zinc-blende silicon carbide, diffusion of interstitial cobalt, path: the lowest for long-range travel, charge +1; DFT (PBEsol) (remark: not checked against measurements); lowest principal component of the activation elastic dipole tensor, transition state minus the orientation average of the ground state (positive if the crystal expands) -4.4 eV; intermediate principal component of the activation elastic dipole, saddle point minus orientation-averaged ground state (positive if it expands the crystal) 4.9 eV; largest principal value of the saddle-point elastic dipole tensor relative to the orientationally averaged ground-state dipole tensor (positive for lattice expansion) 15.0 eV
Ag (space group Fm-3m), Mo migration by the vacancy mechanism, path: the lowest for long-range travel, on Ag's site, paired with a vacancy of Ag; RPBE (remark: a rival form or path lies close; the same calculation in PBEsol missed its lab check); lowest principal component of the activation elastic dipole tensor, transition state minus the orientation average of the ground state (positive if the crystal expands) -1.5 eV; intermediate principal component of the activation elastic dipole, saddle point minus orientation-averaged ground state (positive if it expands the crystal) 0.9 eV; largest principal value of the saddle-point elastic dipole tensor relative to the orientationally averaged ground-state dipole tensor (positive for lattice expansion) 4.9 eV
zircon (ZrSiO4), diffusion of interstitial germanium, path: the lowest for long-range travel along one line, charge 0; DFT (PBEsol) (remark: a rival form or path lies close; not checked against measurements); lowest principal component of the activation elastic dipole tensor, transition state minus the orientation average of the ground state (positive if the crystal expands) -4.3 eV; intermediate principal component of the activation elastic dipole, saddle point minus orientation-averaged ground state (positive if it expands the crystal) 2.8 eV; largest principal value of the saddle-point elastic dipole tensor relative to the orientationally averaged ground-state dipole tensor (positive for lattice expansion) 4.2 eV
cubic Sc2O3 (space group Ia-3), Mn migration by the interstitial mechanism, path: the lowest for long-range travel, charge +3; hybrid DFT (HSE06) (remark: a rival form or path lies close; the supercell may bias an open shell's anisotropy; not checked against measurements); lowest principal component of the activation elastic dipole tensor, transition state minus the orientation average of the ground state (positive if the crystal expands) -3.2 eV; intermediate principal component of the activation elastic dipole, saddle point minus orientation-averaged ground state (positive if it expands the crystal) 5.0 eV; largest principal value of the saddle-point elastic dipole tensor relative to the orientationally averaged ground-state dipole tensor (positive for lattice expansion) 17.7 eV